Simulation summary

Compound & Symmetry & System & Theory & Remark & Result \\
\hline
bcc Mo Σ3(111)[1$\bar{1}$0] STGB (interstitial N at the boundary) & - & 30-site bicrystal, 4.5 Å wide at its narrowest, GBs every 14 Å, one N atom per 0.17 nm² of GB, strained along the GB normal at 0 K with lateral lattice constants fixed, ε = 0 at the pristine bicrystal length, positive = tensile & DFT (PBEsol) & a rearranged structure's, as it has already given way in part & normal stress at 15% strain 31.0 GPa; normal stress at 18% strain 34.5 GPa; normal stress at 21% strain 37.1 GPa \\
Hf(NEt2)4 adsorbed on β-Si3N4(0001) with 6.0 F and 6.0 NH per nm² & - & coverage 0.67 × 10¹⁴ cm⁻², molecular state & r²SCAN+rVV10 & not checked against measurements & energy of adsorption, negative when adsorption is favorable -0.88 eV \\
NiAl & Pm-3m & free-standing 1.29 nm thick (100) film, 9 atomic layers, both faces Al-terminated, with 6.1 Cl atoms/nm² adsorbed in an ordered layer on the top face, 300 K, current along [011] & RPBE on rescaled r²SCAN geometries & not checked against measurements & width-normalised Sharvin conductance G$_{Sh}$/W 15.5 G₀/nm; ballistic conductance per unit area 0.916 ×10¹⁵ S/m²; ballistic conductance per unit area normalised by its bulk value 0.919; σ/σ$_{bulk}$ (same constant τ) 0.797; G$_{bal}$/G$_{bal}$,clean along the same crystal direction 0.951 \\
low-density amorphous structure of InGaZnO$_4$ at 5.53 grams per cubic centimetre & - & O atom (bonded to 1 Ga and 2 Zn at 1.84 to 1.96 Å), defect-free, melt-quenched sample 1 & r2SCAN meta-GGA & such values missed their lab check; a learned potential made the glass & ¹⁷O quadrupole coupling constant (C_Q) 4.23 MHz; asymmetry parameter of the nuclear quadrupole interaction 0.30 \\
aqueous conversion of [WO(C6H6O7)(OH)2] (distorted octahedral, singlet, ligand bound by 1 alcohol O and 2 carboxyl O, protonated at carboxyl O ×2) to [WO(C6H6O7)(OH)2(H2O)] (octahedral, singlet, ligand bound by 1 alcohol O and 1 carboxyl O, protonated at carboxyl O ×2) & - & balanced by liquid water; ligand, in any protonation state: citrate & LC-ωPBE-D3(BJ)/SMD//B3LYP-D4 with no outer waters & not checked against measurements & ΔG° at 25 °C 25.9 kJ/mol \\
atomic N adsorbed on Si-terminated CoSi2(111) precovered with 16.1 Si per nm² & - & supercell area of 1.12 nm² & rev-vdW-DF2 & the surface itself rearranges & net charge of the adsorbed species by Bader analysis -2.30 e; work function shift upon adsorption -0.03 eV; harmonic ν$_{max}$ of the adsorbate 527 1/cm \\
wurtzite GaN & P6$_3$mc & N-on-Ga antisite, net magnetization 1 μB (q = +1), 0 μB (q = 0) & HISS & - & ΔQ (+1/0) 1.94 amu^½ Å; maximum atomic displacement between charge states +1 and 0 0.27 Å \\
BaIn$_2$ & Imma & relaxed using the r2SCAN functional, a the shortest axis and c the longest & r²SCAN + spin-orbit coupling + Boltzmann transport with a constant mean free path & not checked against measurements & orbital contribution to the transverse MR ratio (3-axis avg., B·λ = 100 T·nm) 4.0 %; orbital contribution to the transverse MR ratio (3-axis avg., B·λ = 1000 T·nm) 140 %; orbital Δρ/ρ (B ∥ I, three-axis average, Bℓ = 100 T nm) 1.9 %; orbital Δρ/ρ (B ∥ I, three-axis average, Bℓ = 1000 T nm) 32 % \\
cubic diamond (C) & - & substitutional Al paired with substitutional B, energetically preferred configuration in each charge state & HSE06 hybrid DFT & - & lowest eigenvalue of the elastic dipole tensor in charge state -1, with the Fermi level at the VBM (positive for lattice expansion) 25.3 eV; elastic dipole tensor, middle principal component, q = -1, E$_F$ at VBM, positive if the defect expands the lattice 37.6 eV; largest principal elastic dipole component, q = -1, Fermi level referenced to and set at the VBM (positive sign for lattice dilation) 37.6 eV \\
wurtzite Al0.75Sc0.25N with C on 4.17% of the anion sites and O on 4.17% of the anion sites & - & stress-free, one quasi-random Al36Sc12C2N44O2 cell, single domain & DFT-LDA & not checked against measurements & second-order elastic constant C11 326 GPa; second-order elastic constant C12 163 GPa; second-order elastic constant C13 133 GPa; second-order elastic constant C33 216 GPa; second-order elastic constant C44 107 GPa \\
Mo5Si3 & I4/mcm & (110) surface, outer planes as cut: Si2/Mo2/Si/Mo2 at depths of 0.0/1.0/1.1/2.1 Å, axes: 9.7 × 9.7 × 4.9 Å & rev-vdW-DF2 & not checked against measurements & work function 4.95 eV \\
pristine Ir(111) & - & surface Ir atom (bonded to 9 Ir, and to C of the adsorbate; 0.1 Å above the adsorbate-free surface's top heavy atom) beside intact adsorbed CF3COOH, coverage 0.98 × 10¹⁴ cm⁻² & r²SCAN+rVV10 & - & minimum bond distance r$_{min}$(Ir–Ir) 2.72 Å; length of the longest iridium–iridium bond 2.77 Å; surface–adsorbate Ir–C bond length 2.10 Å \\